Computed values

HSE12 gives VTa3 in P4/mmm an atomic volume of 16.9 Å³/atom.